DFT results

Hf2NiGa3 (Cm), (20-1) surface / DFT-r2SCAN / adsorption energy of whole CO in r2SCAN: -2.20 eV